low-density amorphous InGaZnO<sub>4</sub> (5.24 g/cm³), In atom (bonded to 4 O; 3.17 Å from the defect) at an O vacancy with one H 3.1 Å away (charge -1; as H on metal; the missing O was bonded to 1 In, 2 Ga and 1 Zn; the metals nearest to the vacant site are Zn at 1.6 Å, In at 2.0 Å, Ga at 2.3 Å, In at 3.2 Å and Ga at 3.4 Å)
functional: r²SCAN
remark: such values missed their lab check, which had only other elements; a learned potential made the glass; it may ionize in a larger cell; metals trap two of the electrons, and in HSE06 such forms are almost never as stable as charge +1
C_Q (e²qQ/h) of ¹¹⁵In: 244 MHz
electric field gradient asymmetry parameter: 0.38

a-In-Zn-O (cation ratio In:Zn = 1:2), In atom (bonded to 6 O; 2.59 Å from the defect) at an O vacancy holding two H (charge +2; as one H on metal and a hydroxyl; the missing O was bonded to 2 In and 2 Zn; nearest metals Zn at 1.9 Å, In at 2.4 Å, Zn at 2.7 Å, In at 2.7 Å and Zn at 3.1 Å)
functional: r²SCAN
remark: such values missed their lab check, which had only other elements; a learned potential made the glass
C_Q (e²qQ/h) of ¹¹⁵In: -86 MHz
electric field gradient asymmetry parameter: 0.80